Simulation summary

Crystal	Space group	System	Theory	Remark	Result
NaFe$_{4}$As$_{2}$	P4$_{2}$/mnm, no. 136	-	r2SCAN meta-GGA	-	density 6.09 g/cm³; energy above competing phases 101 meV/atom; cohesive energy 3.76 eV/atom; states at Fermi level 0.10 per eV per atom
Zr2Tc2C3	C2/m	(31-1) surface	RPBE	on (31−1), C next to C and Tc, O to Tc and Zr	energy of CO's fragments side by side in RPBE -1.11 eV
Mg2CdZn2Se5	Imm2	-	HSEsol	-	computed band gap 2.35 eV
CuMnSe$_{2}$	R3m, no. 160	-	r2SCAN meta-GGA	-	density 5.76 g/cm³; cohesive energy 3.60 eV/atom; states at Fermi level 0.475 per eV per atom
LiZn2GaO4	Pmn21	-	r2SCAN meta-GGA	-	hole self-trapping energy 0.03 eV; depth of the self-trapped hole's level 0.76 eV
Y$_{4}$GaTe$_{3}$	P4$_{1}$22, no. 91	-	r2SCAN meta-GGA	-	formation energy -1.42 eV per atom
LuAuO2	P63/mmc	-	HSE06 with spin-orbit coupling where it matters, over all directions	-	electron effective mass 0.46 electron masses
NbGe(110)	P2$_{1}$3, no. 198	-	r2SCAN meta-GGA	-	work function 4.65 eV
Be$_{10}$Se$_{11}$	C2/m, no. 12	-	HSE06 hybrid DFT	-	computed least direct gap 0.65 eV
Zr$_{2}$Sb$_{2}$O$_{7}$	C2/c, no. 15	-	r2SCAN meta-GGA	-	formation energy -2.60 eV per atom
Ge$_{34}$Sb$_{5}$	P$\bar{1}$, no. 2	-	r²SCAN+rVV10	-	formation energy 0.06 eV per atom
CsSiF5	C2	(110) surface	r²SCAN+rVV10	-	surface energy 0.16 J/m²